Al3Ir2Rh in P4/mmm, No. 123, on the lattice of RhNi2Al3; DFT-PBEsol; density of electronic states g(E) within roughly 0.2 eV on either side of the Fermi level 0.190 states/eV per atom; direction-averaged ωp 4.389 eV; ab-plane unscreened plasma frequency 4.378 eV; ωp ∥ c 4.410 eV; (ρλ)_avg over directions 20.98 10⁻¹⁶ Ω m²; product of resistivity and electron mean free path in the ab plane 19.90 10⁻¹⁶ Ω m²
VNbCuO6 in P1, No. 1; DFT-HSE06; formation energy from the elements -2.14 eV/atom